DFT results

We ran PBEsol on Sc₇BiO₄Se₈ (I4mm) and found that its formation energy from the elements is -2.02 eV atom⁻¹.
We ran PBEsol on Al₅As₄Bi (I4̄) and found that its formation energy from the elements is -0.31 eV atom⁻¹.
We ran PET-OMat-S (machine-learned potential) on IrNi₃Ag₆Al₂ (P3m1) and found that its formation energy from the elements is 0.11 eV atom⁻¹.
When CuScTe₂ (I4̄2d) is calculated with HSE06, the formation energy from the elements is -0.83 eV atom⁻¹.
We ran HSE06 on MgAu₂Zn₆ (C2/m) (remark: doubtful: it includes the strain energy of another functional's geometry) and found that its formation energy from the elements is -0.17 eV atom⁻¹.
When Ge₂Si₇C (Imm2) is calculated with r2SCAN, the formation energy from the elements is 0.21 eV atom⁻¹.
We ran rev-vdW-DF2 on Hf₂TiSe₆ (R3̄) and found that its formation energy from the elements is -1.27 eV atom⁻¹.
When kesterite Cu₂CdSnSe₄ (I4̄) is calculated with optB86b-vdW (remark: doubtful: it includes the strain energy of another functional's geometry), the formation energy from the elements is -0.33 eV atom⁻¹.
We ran PET-OMat-S (machine-learned potential) on BaCo₂Sn₂ (I4/mmm) and found that its formation energy from the elements is -0.16 eV atom⁻¹.
When SrLaAgS2Se (Cmcm) is calculated with r2SCAN, the formation energy from the elements is -1.85 eV atom⁻¹.
We ran BEEF-vdW on Ca₂CoCuO₄ (Immm) (Immm site ordering, fraction of unlike pairs = 100%) (remark: doubtful: it includes the strain energy of another functional's geometry) and found that its formation energy from the elements is -1.79 eV atom⁻¹.
When Ga₂STe₂ (Imm2) is calculated with HSE06, the formation energy from the elements is -0.52 eV atom⁻¹.
When YNi₃Al₂ (Cmmm) is calculated with BEEF-vdW, the formation energy from the elements is -0.59 eV atom⁻¹.
We ran LDA on TaSn₂Pt₂Te₁₀ (C2/m) (remark: doubtful: it includes the strain energy of another functional's geometry) and found that its formation energy from the elements is -0.16 eV atom⁻¹.
We ran BEEF-vdW on Rb₂K₂AuBr₂Cl (P2/m) and found that its formation energy from the elements is -1.61 eV atom⁻¹.
We ran PBEsol on CrVF6 (R-3) and found that its formation energy from the elements is -2.73 eV atom⁻¹.
When Hf₂Ir₂Co₂InGa (P4̄m2) is calculated with r2SCAN, the formation energy from the elements is -0.49 eV atom⁻¹.
We ran BEEF-vdW on YHfPt₆ (Cmmm) (ordered Cmmm structure) (remark: doubtful: it includes the strain energy of another functional's geometry) and found that its formation energy from the elements is -1.03 eV atom⁻¹.
We ran LDA on Sc₂CoGa (P4/mmm) and found that its formation energy from the elements is -0.56 eV atom⁻¹.
When PtZr (Pm3̄m) is calculated with TPSS (remark: doubtful: it includes the strain energy of another functional's geometry), the formation energy from the elements is -0.91 eV atom⁻¹. Measurements on PtZr (Cmcm) find a formation enthalpy of -190 kJ/mol.
We ran r2SCAN on ThPb (I4₁/amd) and found that its formation energy from the elements is -0.37 eV atom⁻¹.
When GeSi₅C₅Sn (Pmm2) is calculated with r2SCAN, the formation energy from the elements is 0.12 eV atom⁻¹.
We ran BEEF-vdW on WTa5Al2 (P-4m2) (remark: doubtful: it includes the strain energy of another functional's geometry) and found that its formation energy from the elements is -0.10 eV atom⁻¹.
When Si₅Ge₄Sn (Imm2) is calculated with SCAN+rVV10 (remark: doubtful: it includes the strain energy of another functional's geometry), the formation energy from the elements is 0.06 eV atom⁻¹.